Simulation summary

AuEr (space group No. 63) by r2SCAN meta-GGA -> CIE 1976 lightness 83, CIELAB a* 1, b* value 5, CIELAB chroma C* 5
Sn4ZnAu3La2 (space group No. 115) by r2SCAN meta-GGA -> average Bader volume per La atom 24.4 Å3, average Bader volume per Au atom 26.7 Å3, average Bader volume per Zn atom 17.4 Å3, average Bader volume per Sn atom 23.7 Å3